[WC] GeAs, sheet (remark: doubtful): mean electron mass = 0.15 electron masses
[MACE-MPA-0+D3(BJ) (machine-learned potential)] SnPtS₂Se₂ in Pm: lowest optical phonon at the zone centre (negative if imaginary) = 84.28 cm⁻¹
[rev-vdW-DF2] HfSSe in P2₁/m, 2D sheet, layer count 1 (remark: doubtful: it includes the strain energy of another functional's geometry): energy of formation = -1.5 eV per atom
[DFT-PBE] Hf₂TiMoSi₈ in P2: mean distance from Hf to its 10 nearest neighbours = 2.767 Å
[SevenNet-0 (machine-learned potential)] CuAlCr₄S₈ in I4̄m2, Br atom occupying a S lattice site (next to 3 Cr and 1 Cu), 1 of 16 replaced: substitution energy = 0.4 eV
[DFT-r2SCAN] Mg3Tm in Pm-3m: volume = 26 Å³ per atom
[DFT-PBEsol] CaIn in I4/mmm: energy of formation = -0.5 eV per atom
[PBE+D3(BJ)] ordered In₀.₅Ga₀.₅S in P6̄m2, neutral Ga monovacancy, 32 atoms/cell: mean outward shift of the defect site's first shell of neighbours = 0.105 Å
[DFT-PBEsol] SnSi₅C₆ in Pm, Ga atom occupying a Si lattice site (site 1 of 5), 1 of 10 replaced: substitution energy = 2.2 eV
[DFT-r2SCAN] ordered CdS₀.₅Se₀.₅ in P3m1, neutral antisite Se on the S sublattice (site 2 of 2), 32 atoms/cell: mean outward shift of the defect site's first shell of neighbours = 0.077 Å, largest shift of a host atom = 0.090 Å
[DFT-PBEsol] GaI3O9 in P63: energy of formation = -0.7 eV per atom
[DFT-r2SCAN] Ca2BiNbO6 in Amm2, W substituting for Nb, 1 in 4: lattice constant a = 7.473 Å, lattice constant b = 5.979 Å, lattice constant c = 9.316 Å, mean distance from the doped site to its 4 nearest neighbours = 1.826 Å, change in volume per atom = -0.933 %
[DFT-PBEsol] Mg₃CTe in Pm3̄m, neutral C monovacancy, 40 atoms/cell: mean outward shift of the defect site's first shell of neighbours = 0.061 Å, largest shift of a host atom = 0.061 Å
[DFT-PBE] ordered In₀.₄Ga₀.₂Al₀.₄Sb(100) surface in Imm2, slab thickness = 6.8 Å: ionization potential = 4.8 eV
[DFT-r2SCAN] RbBi₂ in Fd3̄m, Cd atom occupying a Bi lattice site, x_Cd = 25% (remark: doubtful): density of states within about 0.4 eV of the Fermi level = 0.474 states/eV per atom
[DFT-PBEsol] Ti₂ZrN₃ in I4/mmm, Na atom occupying a Ti lattice site, 1 of 10 replaced: lattice constant a = 3.087 Å, lattice constant c = 13.07 Å, mean distance from the doped site to its 6 nearest neighbours = 2.272 Å, change in volume per atom = 0.897 %
[DFT-r2SCAN] TaGe2 in P6222, (0001) surface, 6.8 Å film (remark: doubtful: it includes the strain energy of another functional's geometry): surface energy = 1.9 J/m²
[r2SCAN+D3(BJ)] TiPt₂S₂Se₄ in Cm, 2D sheet, layer count 1 (remark: doubtful): electron affinity = 4.9 eV
[PET-OMAD-S (machine-learned potential)] W2MoSi6 in C222, neutral Mo-on-W antisite, 36-atom cell, from the pure elements: defect formation energy = -0.6 eV
[DFT-PBEsol] ordered Sn₀.₂₅Si₁.₂₅Ge₀.₅C in P1, neutral Si monovacancy (site 2 of 5), 24-atom simulation cell, with respect to the elemental phases (remark: doubtful): defect formation energy = -0.4 eV
[DFT (LDA)] Y₂ScGaAlN₅ in Cm (remark: doubtful: it includes the strain energy of another functional's geometry): energy of formation = -1.5 eV per atom
[DFT-PBEsol] Zn3CdSn2O8 in Pm, neutral O interstitial, 28-atom cell, from the pure elements: defect formation energy = 1.5 eV
[DFT-r2SCAN] Ag3NbTe3S in R3m: volume = 31 Å³ per atom
[LAK] Ba2SrHf2TiO9 in Cmmm (remark: doubtful: it includes the strain energy of another functional's geometry): energy of formation = -3.7 eV per atom